r²SCAN run on Ti2Ge in I4/mmm, Pb substituting for Ge, 1 in 10 finished: density of states within about 0.4 eV of the Fermi level = 0.941 states/eV per atom